Calculated properties

C₁₈H₁₂N₄ (P1̄, no. 2), P = 2 GPa; SCC-DFTB+LJ (tight binding); conduction-band effective mass: 2.39 m_e
Mo₃TiS₆Te₂ (P3m1, no. 156), (0001) in-plane biaxial strain of +1.6%; rev-vdW-DF2; density of electronic states g(E) within roughly 0.4 eV on either side of the Fermi level: 0.253 states/eV per atom; strain-induced change in total energy: 6.242 meV per atom; average of the two in-plane principal stresses (tension taken as positive): 3.240 GPa
Ni₅IrTaTi (Pmm2, no. 25), (010) in-plane biaxial strain of -1%; hybrid DFT (HSE06); calculated VBM–CBM gap: 0.00 eV
double perovskite WCdBa₂O₆; DFT-PBEsol; mean atomic volume: 14.4 Å^3/atom